Simulation summary

Cd5 S4 Se1 (R3m, rhombohedral), (11-20)-oriented surface, slab thickness = 4.2 Å; r2SCAN meta-GGA; CBM depth below vacuum 3.72 eV
HZO (P21, monoclinic), (001)-oriented surface, slab thickness = 10.5 Å; DFT (PBEsol); CBM depth below vacuum 1.47 eV
TaNbO5 (P2/m), N substituting for O (site 2 of 6), 1 in 20; SevenNet-0 (machine-learned potential); energy of substitution 4.75 eV
wurtzite SiGe (P63mc), (11-20) surface, 3.9 Å film, hydrogen-capped; HSE06@PBE; CBM depth below vacuum 2.26 eV